Formula  Symmetry  System  Method  Remark  Electron affinity (EA) [eV]  expt.
BaTa2O6  C2/m  (110) surface, 14.3 Å film  HSE06 hybrid DFT  -  1.82  -
orthorhombic titania  Pnma  (001) face, t_film = 18.1 Å  SCAN  -  3.92  TiO2 (phase not stated): electron affinity 4.2 eV (approximate, solar cell photoanode)
In4GaNAs4  I-4  (100) surface, 18.2 Å film  mBEEF  -  4.57  -
HfS2  Fd-3m  (001) surface, 7.7 Å film  HSE06 hybrid DFT  -  4.72  -
tetragonal Al4GaAs2Sb3  I-4m2  (100) face, t_film = 8.4 Å  DFT (PBEsol)  -  4.22  -
cubic WSTe  F-43m  (001) face, t_film = 5.1 Å  HSE12s  doubtful  4.60  -
triclinic lithium cadmium borate  P-1  (001) face, t_film = 5.5 Å  BEEF-vdW  -  3.27  -
SnSi3  Pmmn  (100) surface, 6.0 Å film, hydrogen-capped  DFT (PBEsol)  -  3.38  -